First-principles data

## amorphous InGaZnO4, Zn atom (neighbours O at 1.92, 1.99, 2.01 and 2.01 Å; H at 1.76 Å; nearest metal Zn at 2.79 Å; 1.76 Å from the defect) at interstitial H (charge 0; as H on metal; nearest metals Zn at 1.7 Å, Zn at 1.8 Å, In at 2.4 Å, Zn at 2.5 Å and In at 3.2 Å)
DFT (r2SCAN) results
remark: a learned potential made the glass; this form is never the stable one in HSE06
net s spin on the atom (in its PAW sphere): -0.010 electrons
net p spin on the atom (in its PAW sphere): -0.003 electrons
net d spin on the atom (in its PAW sphere): 0.069 electrons